an unsupported 6-cation-layer Hf$_{0.5}$Zr$_{0.5}$O$_2$ ($\bar{1}$11) slab cleaved from the monoclinic P21/c phase (Hf and Zr in alternate planes, with 2 H2O taken up on each face, doped with 1 Si for Hf per 44 Å² cell, dopants in the outermost cation layer at the face with the higher vacuum level before doping) was studied in PBEsol on r2SCAN+rVV10 geometries (remark: not checked against measurements; includes a lasting rearrangement of the host), where its ΔE$_{sol}$ (reactant α-cristobalite, product m-HfO$_2$) equals 0.642 eV per Si.